Computed values

Formula & Symmetry & Case & Theory & Remark & Energy of substitution [eV] \\
\hline
tetragonal SnCoCu2S4 & I-42m & lead dopant on a copper site, 1 in 8 & vdW-DF-cx & doubtful: it includes the strain energy of another functional's geometry & 1.0 \\